First-principles data

Task: estimate the r²SCAN+rVV10 result for CsCeCuS3 (Cmcm) (at 600 K).
Answer: lattice thermal conductivity (a) 1.5 W/(m K), lattice thermal conductivity (b) 0.56 W/(m K) and lattice thermal conductivity (c) 1.3 W/(m K)

Task: estimate the r²SCAN result for orthorhombic MgY2BaO5 (No. 71) (T = 300 K).
Answer: lattice thermal conductivity 3.9 W/(m K), isotopically pure lattice thermal conductivity 3.9 W/(m K), lattice thermal conductivity in 100 nm grains 3.2 W/(m K), lattice thermal diffusivity 1.6 mm²/s, isochoric heat capacity 2.47 MJ/(m³ K) and heat capacity weighted anharmonic linewidth percent of frequency 3.9

Q: What does r²SCAN+rVV10 give for Ba2GaGeN (P21/m) (at 600 K)?
A: The lattice thermal conductivity is 1.4 W/(m K), the isotopically pure lattice thermal conductivity is 1.4 W/(m K), the lattice thermal conductivity in 100 nm grains is 1.1 W/(m K), the lattice thermal diffusivity is 0.91 mm²/s, the isochoric heat capacity is 1.53 MJ/(m³ K) and the heat capacity weighted anharmonic linewidth percent of frequency is 5.1.

Q: What does r²SCAN give for rhombohedral AlSc3O6 (No. 148) (T = 300 K)?
A: The lattice thermal conductivity is 18 W/(m K), the isotopically pure lattice thermal conductivity is 18 W/(m K), the lattice thermal conductivity in 100 nm grains is 10 W/(m K), the lattice thermal diffusivity is 6.4 mm²/s, the isochoric heat capacity is 2.74 MJ/(m³ K) and the heat capacity weighted anharmonic linewidth percent of frequency is 1.1.

Q: What does r²SCAN give for trigonal FeLaN2 (No. 152) (T = 300 K)?
A: The lattice thermal conductivity (a) is 7.4 W/(m K), the lattice thermal conductivity (b) is 7.4 W/(m K) and the lattice thermal conductivity (c) is 9.0 W/(m K).

Task: estimate the r²SCAN result for orthorhombic AlMnGe (No. 62) (T = 300 K).
Answer: lattice thermal conductivity 3.7 W/(m K), isotopically pure lattice thermal conductivity 3.8 W/(m K), lattice thermal conductivity in 100 nm grains 3.0 W/(m K), lattice thermal diffusivity 1.4 mm²/s, isochoric heat capacity 2.64 MJ/(m³ K) and heat capacity weighted anharmonic linewidth percent of frequency 2.1

Task: estimate the r²SCAN result for SrScO(BO3) (Pnma) (at 300 K).
Answer: lattice thermal conductivity (a) 4.0 W/(m K), lattice thermal conductivity (b) 8.1 W/(m K) and lattice thermal conductivity (c) 4.0 W/(m K)

Q: What does r²SCAN give for trigonal MnZnSe2 (No. 156) (T = 300 K)?
A: The lattice thermal conductivity is 11 W/(m K), the isotopically pure lattice thermal conductivity is 11 W/(m K), the lattice thermal conductivity in 100 nm grains is 5.5 W/(m K), the lattice thermal diffusivity is 6.4 mm²/s, the isochoric heat capacity is 1.65 MJ/(m³ K) and the heat capacity weighted anharmonic linewidth percent of frequency is 1.2.